Simulation summary

Ag2YBiS4 (R-3m) by r²SCAN => largest principal effective mass of holes 1.02 m₀, energy separation between the highest and second-highest valence bands at the VBM k-point 0.73 eV, complexity factor Nv*K* for holes 17.7
PbSr3Se4 (I4/mmm, no. 139) by r2SCAN+rVV10 (remark: or more) => largest principal effective mass of holes 50 m₀
CdSb2S3I2 (C2/m, no. 12) by r2SCAN+D4 (remark: or more) => largest principal effective mass of holes 50 m₀
chlorargyrite (AgCl) by r²SCAN => largest principal effective mass of holes 0.81 m₀, energy separation between the highest and second-highest valence bands at the VBM k-point 0.00 eV, smallest vertical gap to the next band up among states near the conduction band edge 5.00 eV, minimum VB1–VB2 splitting over states near the VBM 0.00 eV
Te2O5 (P2_1, no. 4) by r²SCAN => largest principal effective mass of holes 8.71 m₀, minimum same-k energy spacing between the topmost valence band and the next near the valence band maximum 0.53 eV, smallest vertical gap to the next band up among states near the conduction band edge 2.07 eV
SnMn2SeS3 (Amm2, no. 38) by r2SCAN+rVV10 => largest principal effective mass of holes 1.35 m₀, energy separation between the highest and second-highest valence bands at the VBM k-point 0.16 eV, smallest vertical gap to the next band up among states near the conduction band edge 1.88 eV, minimum VB1–VB2 splitting over states near the VBM 0.07 eV
wurtzite MgTe by r2SCAN+rVV10 => largest principal effective mass of holes 1.64 m₀, energy separation between the highest and second-highest valence bands at the VBM k-point 0.00 eV, smallest vertical gap to the next band up among states near the conduction band edge 0.35 eV, minimum VB1–VB2 splitting over states near the VBM 0.00 eV
CaGe2O5 (Pbam, no. 55) by r²SCAN => largest principal effective mass of holes 24.14 m₀, energy separation between the highest and second-highest valence bands at the VBM k-point 0.11 eV, smallest vertical gap to the next band up among states near the conduction band edge 2.06 eV, minimum VB1–VB2 splitting over states near the VBM 0.00 eV, energy separation between the CBM and the opposite-spin conduction band edge 0.00 eV, depth of the highest opposite-spin valence state below the valence band maximum 0.00 eV
CdKGeAs2 (P-1, no. 2) by r2SCAN+rVV10 => largest principal effective mass of holes 35.76 m₀, energy separation between the highest and second-highest valence bands at the VBM k-point 0.43 eV, smallest vertical gap to the next band up among states near the conduction band edge 0.38 eV, minimum VB1–VB2 splitting over states near the VBM 0.26 eV, energy separation between the CBM and the opposite-spin conduction band edge 0.00 eV, depth of the highest opposite-spin valence state below the valence band maximum 0.00 eV
TiHgO3 (R-3c, no. 167) by r2SCAN+rVV10 => largest principal effective mass of holes 3.71 m₀, energy separation between the highest and second-highest valence bands at the VBM k-point 0.00 eV, smallest vertical gap to the next band up among states near the conduction band edge 0.46 eV, minimum VB1–VB2 splitting over states near the VBM 0.00 eV
AlCd2Li2P3 (Imm2, no. 44) by r²SCAN => largest principal effective mass of holes 2.67 m₀, energy separation between the highest and second-highest valence bands at the VBM k-point 0.16 eV, smallest vertical gap to the next band up among states near the conduction band edge 0.65 eV, minimum VB1–VB2 splitting over states near the VBM 0.07 eV, heavier-carrier mean m* 0.40 m₀
Sn5S2Br6 (C2/m) by r2SCAN+rVV10 => largest principal effective mass of holes 9.55 m₀, energy separation between the highest and second-highest valence bands at the VBM k-point 0.18 eV, smallest vertical gap to the next band up among states near the conduction band edge 0.61 eV, minimum VB1–VB2 splitting over states near the VBM 0.08 eV, heavier-carrier mean m* 1.21 m₀
LuTeI (Pmmn, no. 59) by a calculation of effective masses (r2SCAN on HSE06+D3's structure, without spin-orbit coupling) (remark: or more) => largest principal effective mass of holes 50 m₀
NbSe2Cl2 (C2/m, no. 12) by r2SCAN+rVV10 => largest principal effective mass of holes 6.52 m₀, energy separation between the highest and second-highest valence bands at the VBM k-point 1.11 eV, smallest vertical gap to the next band up among states near the conduction band edge 0.87 eV, minimum VB1–VB2 splitting over states near the VBM 0.89 eV, energy separation between the CBM and the opposite-spin conduction band edge 0.00 eV, depth of the highest opposite-spin valence state below the valence band maximum 0.00 eV
Au3K3P2 (R-3m, no. 166) by r²SCAN => largest principal effective mass of holes 0.95 m₀, valence-band DOS effective mass 2.23 m₀, energy separation between the highest and second-highest valence bands at the VBM k-point 0.65 eV, minimum VB1–VB2 splitting over states near the VBM 0.24 eV
ZrTe2Br2 (C2/m, no. 12) by r2SCAN+rVV10 => largest principal effective mass of holes 15.82 m₀, energy separation between the highest and second-highest valence bands at the VBM k-point 0.81 eV, smallest vertical gap to the next band up among states near the conduction band edge 0.53 eV, minimum VB1–VB2 splitting over states near the VBM 0.59 eV, heavier-carrier mean m* 0.92 m₀, contrast between the preferred directions of electrons and holes 24.8